Relaxed structures from a DFT study of the reaction SiCl2(g) → SiCl2* (addition to dangling bonds; the Si atom bridges the two sites) at the two atoms of one dimer (bare Si and bare Si) on otherwise H-covered 3C-SiC(001)-2×1

They can include metastable forms and reference structures, such as a clean host or a free molecule. Learned potentials proposed many of the starting structures, and made any amorphous part.

A slab (C48Cl2H30Si65), relaxed in r2SCAN+rVV10 with the first 48 atoms held:
145
Lattice="12.311 0 0 0 12.311 0 0 0 25" pbc="T T F"
H 1.539 1.739 6
H 4.617 1.739 6
H 7.694 1.739 6
H 10.772 1.739 6
H 1.539 4.416 6
H 4.617 4.416 6
H 7.694 4.416 6
H 10.772 4.416 6
H 1.539 7.895 6
H 4.617 7.895 6
H 7.694 7.895 6
H 10.772 7.895 6
H 1.539 10.572 6
H 4.617 10.572 6
H 7.694 10.572 6
H 10.772 10.572 6
Si 1.539 1.21 7.393
Si 4.617 1.21 7.393
Si 7.694 1.21 7.393
Si 10.772 1.21 7.393
Si 1.539 4.946 7.393
Si 4.617 4.946 7.393
Si 7.694 4.946 7.393
Si 10.772 4.946 7.393
Si 1.539 7.365 7.393
Si 4.617 7.365 7.393
Si 7.694 7.365 7.393
Si 10.772 7.365 7.393
Si 1.539 11.101 7.393
Si 4.617 11.101 7.393
Si 7.694 11.101 7.393
Si 10.772 11.101 7.393
C 0 1.539 8.399
C 3.078 1.539 8.399
C 6.156 1.539 8.399
C 9.233 1.539 8.399
C 0 4.617 8.399
C 3.078 4.617 8.399
C 6.156 4.617 8.399
C 9.233 4.617 8.399
C 0 7.694 8.399
C 3.078 7.694 8.399
C 6.156 7.694 8.399
C 9.233 7.694 8.399
C 0 10.772 8.399
C 3.078 10.772 8.399
C 6.156 10.772 8.399
C 9.233 10.772 8.399
Si 3.09 0 9.527
Si 6.141 0 9.524
Si 9.244 0 9.524
Si 12.3 0 9.524
Si 3.092 3.079 9.46
Si 6.143 3.08 9.459
Si 9.242 3.078 9.455
Si 12.3 3.077 9.453
Si 3.093 6.155 9.529
Si 6.146 6.155 9.531
Si 9.244 6.155 9.526
Si 12.299 6.155 9.524
Si 3.091 9.232 9.46
Si 6.143 9.232 9.459
Si 9.242 9.233 9.455
Si 12.3 9.234 9.453
C 1.539 3.078 10.536
C 7.691 3.083 10.536
C 1.538 9.233 10.536
C 7.69 9.23 10.535
C 1.539 0 10.575
C 4.615 0 10.629
C 7.691 0 10.565
C 10.775 0 10.619
C 4.618 3.084 10.597
C 10.773 3.072 10.576
C 1.54 6.156 10.576
C 4.62 6.155 10.639
C 7.696 6.155 10.581
C 10.773 6.155 10.622
C 4.617 9.227 10.597
C 10.773 9.238 10.575
Si 7.691 1.549 11.614
Si 1.539 1.551 11.625
Si 1.542 4.603 11.622
Si 7.706 4.608 11.637
Si 1.54 7.707 11.622
Si 7.704 7.705 11.632
Si 1.539 10.76 11.624
Si 7.691 10.762 11.614
Si 10.77 1.548 11.708
Si 4.618 1.552 11.722
Si 4.624 4.611 11.738
Si 10.767 4.594 11.7
Si 4.622 7.699 11.737
Si 10.766 7.716 11.699
Si 4.618 10.76 11.721
Si 10.771 10.763 11.708
C 9.209 1.536 12.733
C 0.009 4.601 12.748
C 9.225 7.713 12.744
C 9.211 10.774 12.738
C 0.016 1.544 12.756
C 3.057 1.546 12.762
C 6.179 1.546 12.755
C 3.051 4.614 12.774
C 6.186 4.621 12.798
C 9.229 4.597 12.751
C 0.007 7.707 12.751
C 3.05 7.696 12.775
C 6.184 7.69 12.795
C 0.017 10.767 12.754
C 3.057 10.765 12.762
C 6.179 10.766 12.754
Si 0.323 6.151 13.732
Si 0.344 0 13.789
Si 2.727 0 13.792
Si 6.507 0.001 13.785
Si 8.888 0.002 13.775
Si 0.344 3.072 13.807
Si 2.726 3.074 13.814
Si 6.52 3.064 13.821
Si 8.903 3.057 13.793
Si 2.708 6.154 13.803
Si 6.609 6.157 13.798
Si 8.999 6.156 13.831
Si 0.343 9.24 13.804
Si 2.726 9.237 13.813
Si 6.514 9.246 13.817
Si 8.895 9.25 13.788
H 3.435 -0.001 15.097
H 5.797 -0.001 15.089
H 9.608 0.003 15.074
H 5.801 3.026 15.116
H 9.647 2.985 15.063
H 3.442 3.077 15.114
H 11.936 3.084 15.104
H 3.322 6.155 15.145
H 11.867 6.241 15.112
H 3.439 9.234 15.115
H 11.93 9.235 15.1
H 5.798 9.285 15.113
H 9.621 9.292 15.079
H 11.947 12.309 15.093
Cl 5.877 6.162 15.741
Si 10.241 6.606 15.897
Cl 10.048 4.811 16.982

A slab (C48Cl2H30Si65), relaxed in r2SCAN+rVV10 with the first 48 atoms held:
145
Lattice="12.311 0 0 0 12.311 0 0 0 25" pbc="T T F"
H 1.539 1.739 6
H 4.617 1.739 6
H 7.694 1.739 6
H 10.772 1.739 6
H 1.539 4.416 6
H 4.617 4.416 6
H 7.694 4.416 6
H 10.772 4.416 6
H 1.539 7.895 6
H 4.617 7.895 6
H 7.694 7.895 6
H 10.772 7.895 6
H 1.539 10.572 6
H 4.617 10.572 6
H 7.694 10.572 6
H 10.772 10.572 6
Si 1.539 1.21 7.393
Si 4.617 1.21 7.393
Si 7.694 1.21 7.393
Si 10.772 1.21 7.393
Si 1.539 4.946 7.393
Si 4.617 4.946 7.393
Si 7.694 4.946 7.393
Si 10.772 4.946 7.393
Si 1.539 7.365 7.393
Si 4.617 7.365 7.393
Si 7.694 7.365 7.393
Si 10.772 7.365 7.393
Si 1.539 11.101 7.393
Si 4.617 11.101 7.393
Si 7.694 11.101 7.393
Si 10.772 11.101 7.393
C 0 1.539 8.399
C 3.078 1.539 8.399
C 6.156 1.539 8.399
C 9.233 1.539 8.399
C 0 4.617 8.399
C 3.078 4.617 8.399
C 6.156 4.617 8.399
C 9.233 4.617 8.399
C 0 7.694 8.399
C 3.078 7.694 8.399
C 6.156 7.694 8.399
C 9.233 7.694 8.399
C 0 10.772 8.399
C 3.078 10.772 8.399
C 6.156 10.772 8.399
C 9.233 10.772 8.399
Si 3.089 0 9.525
Si 6.143 0 9.523
Si 9.246 0 9.523
Si 12.3 0 9.525
Si 3.088 3.077 9.455
Si 6.146 3.079 9.457
Si 9.243 3.079 9.457
Si 12.3 3.077 9.455
Si 3.091 6.155 9.527
Si 6.145 6.156 9.532
Si 9.243 6.156 9.532
Si 12.298 6.155 9.527
Si 3.088 9.234 9.455
Si 6.146 9.232 9.457
Si 9.243 9.232 9.457
Si 12.3 9.234 9.455
C 1.539 3.078 10.534
C 7.694 3.083 10.535
C 1.539 9.233 10.534
C 7.694 9.227 10.535
C 1.539 0 10.575
C 4.615 0 10.623
C 7.694 0 10.564
C 10.774 0 10.623
C 4.615 3.076 10.584
C 10.774 3.076 10.584
C 1.539 6.155 10.574
C 4.618 6.155 10.635
C 7.694 6.156 10.593
C 10.771 6.156 10.635
C 4.615 9.235 10.584
C 10.774 9.235 10.584
Si 1.539 1.552 11.623
Si 7.694 1.55 11.611
Si 1.539 4.604 11.623
Si 7.694 4.608 11.647
Si 1.539 7.707 11.623
Si 7.694 7.702 11.648
Si 1.539 10.759 11.623
Si 7.694 10.761 11.611
Si 4.616 1.549 11.713
Si 10.773 1.549 11.713
Si 4.606 4.596 11.718
Si 10.783 4.596 11.718
Si 4.606 7.715 11.718
Si 10.783 7.715 11.718
Si 4.616 10.762 11.713
Si 10.773 10.762 11.713
C 6.178 1.537 12.744
C 9.211 1.537 12.744
C 6.178 10.774 12.744
C 9.211 10.774 12.744
C 0.019 1.545 12.759
C 3.059 1.545 12.759
C 0.026 4.611 12.761
C 3.052 4.611 12.761
C 6.16 4.578 12.77
C 9.228 4.578 12.77
C 0.026 7.7 12.761
C 3.052 7.7 12.761
C 6.16 7.733 12.77
C 9.228 7.733 12.769
C 0.019 10.766 12.759
C 3.059 10.766 12.759
Si 6.467 6.156 13.744
Si 8.921 6.156 13.744
Si 0.348 0 13.789
Si 2.73 0 13.789
Si 6.504 0 13.778
Si 8.885 0 13.778
Si 6.499 3.046 13.812
Si 8.89 3.046 13.812
Si 0.349 3.076 13.806
Si 2.729 3.076 13.806
Si 0.338 6.155 13.796
Si 2.74 6.156 13.796
Si 0.349 9.235 13.806
Si 2.729 9.235 13.806
Si 6.499 9.265 13.811
Si 8.889 9.265 13.811
H 3.437 0 15.095
H 5.79 0 15.08
H 9.599 0 15.08
H 11.951 0 15.095
H 5.758 3.019 15.094
H 9.632 3.019 15.093
H 3.444 3.081 15.107
H 11.945 3.081 15.107
H 3.499 6.156 15.078
H 11.89 6.156 15.078
H 3.445 9.23 15.107
H 11.944 9.23 15.107
H 5.758 9.292 15.094
H 9.63 9.291 15.094
Si 7.694 6.161 15.713
Cl 7.697 4.508 16.931
Cl 7.692 7.811 16.937

A slab (C48Cl2H30Si65), relaxed in r2SCAN+rVV10 with the first 48 atoms held:
145
Lattice="12.311 0 0 0 12.311 0 0 0 25" pbc="T T F"
H 1.539 1.739 6
H 4.617 1.739 6
H 7.694 1.739 6
H 10.772 1.739 6
H 1.539 4.416 6
H 4.617 4.416 6
H 7.694 4.416 6
H 10.772 4.416 6
H 1.539 7.895 6
H 4.617 7.895 6
H 7.694 7.895 6
H 10.772 7.895 6
H 1.539 10.572 6
H 4.617 10.572 6
H 7.694 10.572 6
H 10.772 10.572 6
Si 1.539 1.21 7.393
Si 4.617 1.21 7.393
Si 7.694 1.21 7.393
Si 10.772 1.21 7.393
Si 1.539 4.946 7.393
Si 4.617 4.946 7.393
Si 7.694 4.946 7.393
Si 10.772 4.946 7.393
Si 1.539 7.365 7.393
Si 4.617 7.365 7.393
Si 7.694 7.365 7.393
Si 10.772 7.365 7.393
Si 1.539 11.101 7.393
Si 4.617 11.101 7.393
Si 7.694 11.101 7.393
Si 10.772 11.101 7.393
C 0 1.539 8.399
C 3.078 1.539 8.399
C 6.156 1.539 8.399
C 9.233 1.539 8.399
C 0 4.617 8.399
C 3.078 4.617 8.399
C 6.156 4.617 8.399
C 9.233 4.617 8.399
C 0 7.694 8.399
C 3.078 7.694 8.399
C 6.156 7.694 8.399
C 9.233 7.694 8.399
C 0 10.772 8.399
C 3.078 10.772 8.399
C 6.156 10.772 8.399
C 9.233 10.772 8.399
Si 3.09 0 9.527
Si 6.141 0 9.524
Si 9.245 0 9.524
Si 12.3 0 9.524
Si 3.092 3.079 9.46
Si 6.143 3.08 9.459
Si 9.242 3.078 9.455
Si 12.3 3.077 9.453
Si 3.093 6.155 9.529
Si 6.146 6.155 9.531
Si 9.244 6.155 9.526
Si 12.299 6.155 9.524
Si 3.091 9.232 9.46
Si 6.142 9.232 9.459
Si 9.242 9.233 9.455
Si 12.3 9.234 9.453
C 1.539 3.078 10.535
C 7.691 3.083 10.536
C 1.538 9.233 10.536
C 7.69 9.23 10.535
C 1.539 0 10.575
C 4.615 0 10.629
C 7.691 0 10.565
C 10.775 0 10.619
C 4.618 3.084 10.597
C 10.773 3.073 10.576
C 1.54 6.156 10.576
C 4.62 6.155 10.639
C 7.695 6.155 10.581
C 10.773 6.155 10.622
C 4.617 9.227 10.597
C 10.773 9.238 10.575
Si 7.691 1.549 11.614
Si 1.539 1.551 11.625
Si 1.542 4.603 11.622
Si 7.706 4.608 11.637
Si 1.54 7.708 11.623
Si 7.704 7.705 11.633
Si 1.539 10.76 11.624
Si 7.691 10.762 11.614
Si 10.77 1.548 11.708
Si 4.618 1.552 11.722
Si 4.624 4.611 11.738
Si 10.767 4.594 11.7
Si 4.622 7.7 11.737
Si 10.766 7.716 11.699
Si 4.618 10.76 11.721
Si 10.771 10.763 11.708
C 9.209 1.536 12.734
C 0.009 4.601 12.748
C 9.225 7.713 12.744
C 9.211 10.774 12.738
C 0.017 1.544 12.756
C 3.057 1.546 12.762
C 6.179 1.546 12.755
C 3.052 4.614 12.774
C 6.186 4.621 12.798
C 9.229 4.597 12.751
C 0.007 7.707 12.751
C 3.05 7.697 12.775
C 6.184 7.69 12.795
C 0.017 10.767 12.754
C 3.057 10.765 12.762
C 6.178 10.766 12.754
Si 0.324 6.151 13.732
Si 0.345 0 13.788
Si 2.727 0 13.792
Si 6.507 0.001 13.785
Si 8.888 0.002 13.775
Si 0.344 3.071 13.807
Si 2.727 3.074 13.813
Si 6.52 3.064 13.821
Si 8.902 3.057 13.793
Si 2.709 6.154 13.803
Si 6.608 6.157 13.799
Si 8.999 6.156 13.83
Si 0.343 9.24 13.805
Si 2.726 9.237 13.813
Si 6.514 9.247 13.817
Si 8.895 9.25 13.788
H 3.435 -0.001 15.097
H 5.796 -0.001 15.089
H 9.607 0.003 15.074
H 5.801 3.026 15.116
H 9.647 2.986 15.063
H 3.442 3.077 15.114
H 11.937 3.084 15.104
H 3.322 6.155 15.145
H 11.87 6.239 15.111
H 3.44 9.234 15.115
H 11.931 9.237 15.1
H 5.798 9.285 15.113
H 9.62 9.292 15.079
H 11.947 12.309 15.093
Cl 5.876 6.162 15.741
Si 10.242 6.606 15.896
Cl 10.051 4.812 16.981
